Simulation summary

We ran GGA-PBEsol on iron replacing molybdenum at the pure edge (1/2)⟨111⟩ dislocation in cubic Mo in Im-3m, cubic (Burgers vector 1/2⟨111⟩, line along ⟨112⟩, glide plane (110), one defect per 7.7 Å of line) and found that its nearest-neighbor distance of Fe at the dislocation core is 2.38 Å, its Löwdin atomic charge of Fe at the dislocation core is 0.31 e, its distance of the lowest-energy site from the dislocation core centre is 0.9 Å and its excess Voronoi cell volume at its preferred segregation site in the solute-free core is -3.3 %.
We ran r2SCAN meta-GGA on Fe substituting for Al at an a-type threading edge dislocation (TED) in hexagonal AlN in P63mc, hexagonal (Burgers vector 1/3⟨11-20⟩, line along [0001], glide plane (1-100), core structure: 4 ring, one defect per 10.0 Å of line) and found that its nearest-neighbor distance of Fe at the dislocation core, charge state -1 is 1.89 Å, its Löwdin Q(Fe), core site, charge state -1 is 1.24 e, its local magnetic moment of Fe at the dislocation core, charge state -1 (Hirshfeld partitioning) is 3.42 Bohr magnetons, its distance of the lowest-energy site from the dislocation core centre, charge state -1 is 2.8 Å and its percentage excess in Voronoi volume, in the pristine core, at its preferred site in charge state -1 is 12.4 %.